Within the learned potential PET-MAD, at its own relaxed structure and not DFT's, LiCuS in P63/mmc is found to have a volume, as a learned potential alone relaxes it of 14.67 Å³ per atom, a formation energy, as a learned potential alone relaxes it of -0.830 eV per atom and an energy above rivals, as a learned potential alone relaxes it of 35 meV per atom. YO₂H in Pca2₁ was studied in a learned potential, which relaxed it where DFT didn't, where its volume, as a learned potential alone relaxes it equals 10.60 Å³ per atom, its formation energy, as a learned potential alone relaxes it equals -2.948 eV per atom and its energy above rivals, as a learned potential alone relaxes it equals 18 meV per atom. Mo₂RhCsTe₆ in P1̄ was studied in a learned potential, which relaxed it where DFT didn't, where its volume, as a learned potential alone relaxes it equals 33.09 Å³ per atom, its formation energy, as a learned potential alone relaxes it equals -0.469 eV per atom and its energy above rivals, as a learned potential alone relaxes it equals 52 meV per atom. MnSr₂H₇ in P4₂nm was studied in the learned potential PET-OMATPES, at its own relaxed structure and not DFT's, where its volume, as a learned potential alone relaxes it equals 11.19 Å³ per atom, its formation energy, as a learned potential alone relaxes it equals -0.436 eV per atom and its energy above rivals, as a learned potential alone relaxes it equals 36 meV per atom. Au₂CdBaC₆N₆ in P1 was studied in a learned potential, which relaxed it where DFT didn't, where its volume, as a learned potential alone relaxes it equals 19.64 Å³ per atom, its formation energy, as a learned potential alone relaxes it equals 0.081 eV per atom and its energy above rivals, as a learned potential alone relaxes it equals 342 meV per atom. Within a learned potential, which relaxed it where DFT didn't, Y₂SbH₃ in P3̄m1 is found to have a volume, as a learned potential alone relaxes it of 14.84 Å³ per atom, a formation energy, as a learned potential alone relaxes it of -0.833 eV per atom and an energy above rivals, as a learned potential alone relaxes it of 73 meV per atom. Fe₂GeO₄F in C2/c was studied in a learned potential, which relaxed it where DFT didn't, where its volume, as a learned potential alone relaxes it equals 12.27 Å³ per atom, its formation energy, as a learned potential alone relaxes it equals -1.895 eV per atom and its energy above rivals, as a learned potential alone relaxes it equals 9 meV per atom. Within a learned potential, which relaxed it where DFT didn't, Rb4CrP2I2 in C2/m is found to have a volume, as a learned potential alone relaxes it of 39.75 Å³ per atom, a formation energy, as a learned potential alone relaxes it of -0.926 eV per atom and an energy above rivals, as a learned potential alone relaxes it of 70 meV per atom. KBa2SiO4F in I4/mcm was studied in the learned potential PET-MAD, at its own relaxed structure and not DFT's, where its volume, as a learned potential alone relaxes it equals 16.60 Å³ per atom, its formation energy, as a learned potential alone relaxes it equals -3.169 eV per atom and its energy above rivals, as a learned potential alone relaxes it equals 36 meV per atom. Ti₂CsSb₂ in I4/mmm was studied in the learned potential PET-MAD, at its own relaxed structure and not DFT's, where its volume, as a learned potential alone relaxes it equals 31.50 Å³ per atom, its formation energy, as a learned potential alone relaxes it equals -0.535 eV per atom and its energy above rivals, as a learned potential alone relaxes it equals 54 meV per atom. Within a learned potential, which relaxed it where DFT didn't, CoSr₂O₄ in Ama2 is found to have a volume, as a learned potential alone relaxes it of 15.37 Å³ per atom, a formation energy, as a learned potential alone relaxes it of -2.265 eV per atom and an energy above rivals, as a learned potential alone relaxes it of 79 meV per atom. MnLiGe in P4/nmm was studied in the learned potential PET-OMATPES, at its own relaxed structure and not DFT's, where its volume, as a learned potential alone relaxes it equals 17.83 Å³ per atom, its formation energy, as a learned potential alone relaxes it equals -0.296 eV per atom and its energy above rivals, as a learned potential alone relaxes it equals 49 meV per atom. NaFeIO6 in P312 was studied in a learned potential, which relaxed it where DFT didn't, where its volume, as a learned potential alone relaxes it equals 12.13 Å³ per atom, its formation energy, as a learned potential alone relaxes it equals -0.983 eV per atom and its energy above rivals, as a learned potential alone relaxes it equals 75 meV per atom. Os₅V₃Si in R3̄ was studied in a learned potential, which relaxed it where DFT didn't, where its volume, as a learned potential alone relaxes it equals 13.40 Å³ per atom, its formation energy, as a learned potential alone relaxes it equals -0.257 eV per atom and its energy above rivals, as a learned potential alone relaxes it equals 27 meV per atom. Within the learned potential PET-OMATPES, at its own relaxed structure and not DFT's, Ni₄Y₇As₆ in P3̄m1 is found to have a volume, as a learned potential alone relaxes it of 20.94 Å³ per atom, a formation energy, as a learned potential alone relaxes it of -1.302 eV per atom and an energy above rivals, as a learned potential alone relaxes it of 85 meV per atom. Within the learned potential PET-MAD, at its own relaxed structure and not DFT's, RhI₂F in Immm is found to have a volume, as a learned potential alone relaxes it of 27.12 Å³ per atom, a formation energy, as a learned potential alone relaxes it of -0.753 eV per atom and an energy above rivals, as a learned potential alone relaxes it of 95 meV per atom. Ta₂K₂Cl₁₁ in I4/m was studied in the learned potential PET-MAD, at its own relaxed structure and not DFT's, where its volume, as a learned potential alone relaxes it equals 32.56 Å³ per atom, its formation energy, as a learned potential alone relaxes it equals -1.742 eV per atom and its energy above rivals, as a learned potential alone relaxes it equals 69 meV per atom. Within the learned potential PET-MAD, at its own relaxed structure and not DFT's, TlCd₄Rb in Cmcm is found to have a volume, as a learned potential alone relaxes it of 29.28 Å³ per atom, a formation energy, as a learned potential alone relaxes it of -0.090 eV per atom and an energy above rivals, as a learned potential alone relaxes it of 30 meV per atom. Ni₂BiLaO₆ in Pc was studied in a learned potential, which relaxed it where DFT didn't, where its volume, as a learned potential alone relaxes it equals 11.77 Å³ per atom, its formation energy, as a learned potential alone relaxes it equals -1.782 eV per atom and its energy above rivals, as a learned potential alone relaxes it equals 29 meV per atom. InSeI in P3m1 was studied in a learned potential, which relaxed it where DFT didn't, where its volume, as a learned potential alone relaxes it equals 30.11 Å³ per atom, its formation energy, as a learned potential alone relaxes it equals -0.637 eV per atom and its energy above rivals, as a learned potential alone relaxes it equals 31 meV per atom. NbCsO₃ in Pbcm was studied in a learned potential, which relaxed it where DFT didn't, where its volume, as a learned potential alone relaxes it equals 19.04 Å³ per atom, its formation energy, as a learned potential alone relaxes it equals -2.624 eV per atom and its energy above rivals, as a learned potential alone relaxes it equals 105 meV per atom. Within the learned potential PET-MAD, at its own relaxed structure and not DFT's, ThAgCsSeCl₄ in Ima2 is found to have a volume, as a learned potential alone relaxes it of 29.71 Å³ per atom, a formation energy, as a learned potential alone relaxes it of -1.954 eV per atom and an energy above rivals, as a learned potential alone relaxes it of 79 meV per atom. Within a learned potential, which relaxed it where DFT didn't, AlWTi₅Sb in Pmm2 is found to have a volume, as a learned potential alone relaxes it of 16.78 Å³ per atom, a formation energy, as a learned potential alone relaxes it of -0.234 eV per atom and an energy above rivals, as a learned potential alone relaxes it of 119 meV per atom. Within a learned potential, which relaxed it where DFT didn't, MnBa₂Se₆ in R3̄ is found to have a volume, as a learned potential alone relaxes it of 26.85 Å³ per atom, a formation energy, as a learned potential alone relaxes it of -1.187 eV per atom and an energy above rivals, as a learned potential alone relaxes it of 145 meV per atom. VSi₂O₆ in C2/m was studied in a learned potential, which relaxed it where DFT didn't, where its volume, as a learned potential alone relaxes it equals 12.18 Å³ per atom, its formation energy, as a learned potential alone relaxes it equals -2.909 eV per atom and its energy above rivals, as a learned potential alone relaxes it equals 45 meV per atom. Within the learned potential PET-MAD, at its own relaxed structure and not DFT's, BeLiH₃ in Im3̄ is found to have a volume, as a learned potential alone relaxes it of 6.24 Å³ per atom, a formation energy, as a learned potential alone relaxes it of -0.155 eV per atom and an energy above rivals, as a learned potential alone relaxes it of 124 meV per atom. Within a learned potential, which relaxed it where DFT didn't, Ta₂Hf₃N₇ in C2/m is found to have a volume, as a learned potential alone relaxes it of 13.05 Å³ per atom, a formation energy, as a learned potential alone relaxes it of -1.412 eV per atom and an energy above rivals, as a learned potential alone relaxes it of 105 meV per atom. Be₄BaO₅ in P1̄ was studied in the learned potential PET-MAD, at its own relaxed structure and not DFT's, where its volume, as a learned potential alone relaxes it equals 11.11 Å³ per atom, its formation energy, as a learned potential alone relaxes it equals -2.862 eV per atom and its energy above rivals, as a learned potential alone relaxes it equals 101 meV per atom. Within a learned potential, which relaxed it where DFT didn't, In₂Mg₂BaN₄ in P3̄m1 is found to have a volume, as a learned potential alone relaxes it of 15.20 Å³ per atom, a formation energy, as a learned potential alone relaxes it of -0.482 eV per atom and an energy above rivals, as a learned potential alone relaxes it of 67 meV per atom. Within a learned potential, which relaxed it where DFT didn't, RuMg₇GdLi in P4/mmm is found to have a volume, as a learned potential alone relaxes it of 21.40 Å³ per atom, a formation energy, as a learned potential alone relaxes it of -0.047 eV per atom and an energy above rivals, as a learned potential alone relaxes it of 29 meV per atom. Within a learned potential, which relaxed it where DFT didn't, SnYNa in Pnma is found to have a volume, as a learned potential alone relaxes it of 28.13 Å³ per atom. Within the learned potential PET-OMat, at its own relaxed structure and not DFT's, InCu₂Pd₂Ho in Imm2 is found to have a volume, as a learned potential alone relaxes it of 16.96 Å³ per atom, a formation energy, as a learned potential alone relaxes it of -0.543 eV per atom and an energy above rivals, as a learned potential alone relaxes it of 6 meV per atom.